| formula | space group | system | functional | result |
|---|---|---|---|---|
| MgScAlS₄ (magnesium scandium aluminum sulfide) | Imma, #74 | - | r2SCAN meta-GGA | lowest optical phonon at the zone centre (negative if imaginary) 108.2 cm⁻¹; mean lattice thermal conductivity at 300 K 11.85 W/(m K); mean lattice thermal conductivity at 300 K with a single isotope of each element 11.93 W/(m K) |
| NiB₂ (nickel boride) | P6₃/mmc, #194 | - | DFT (PBEsol) | lowest optical phonon at the zone centre (negative if imaginary) 216.2 cm⁻¹ |
| intermetallic V₂Ga₃ | C2/m, #12 | at the lattice parameters of V₂Al₃ | DFT (PBEsol) | lowest optical phonon at the zone centre (negative if imaginary) 115.3 cm⁻¹ |
| intermetallic Ti₅Al₂ | C2/m, #12 | - | HSE06 hybrid DFT | lowest optical phonon at the zone centre (negative if imaginary) 151.6 cm⁻¹ |
| Sc2SbSe | R-3m | - | HSE06 hybrid DFT | lowest optical phonon at the zone centre (negative if imaginary) 142.0 cm⁻¹ |
| Al2BAs3 | I-4m2 | on the lattice of Al2BP3 | DFT-LDA | lowest optical phonon at the zone centre (negative if imaginary) 48.34 cm⁻¹ |
| intermetallic Co₃Ni | Pm3̄m, #221 | under an applied pressure of 6 GPa | DFT-LDA | lowest optical phonon at the zone centre (negative if imaginary) 204.3 cm⁻¹ |
| CuGeBi | F4̄3m, #216 | - | optB88-vdW | lowest optical phonon at the zone centre (negative if imaginary) 66.17 cm⁻¹ |
| CsKNb₂O₆ (cesium potassium niobium oxide) | R3m, #160 | - | r2SCAN meta-GGA | lowest optical phonon at the zone centre (negative if imaginary) 142.8 cm⁻¹; mean electronic relative permittivity 4.582; long-wavelength refractive index (mean over directions) 2.141; birefringence (extraordinary less ordinary index) -0.156 |
| LaLuCu₂O₂Se₂ | P4mm, #99 | - | r2SCAN meta-GGA | lowest optical phonon at the zone centre (negative if imaginary) 47.99 cm⁻¹ |
| intermetallic Cu₂Zn₃ | R3̄m, #166 | - | PET-MAD-S 1.6 (machine-learned potential) | lowest optical phonon at the zone centre (negative if imaginary) 99.29 cm⁻¹ |
| LuYInGa | P4mm | - | DFT (PBEsol) | lowest optical phonon at the zone centre (negative if imaginary) 85.98 cm⁻¹ |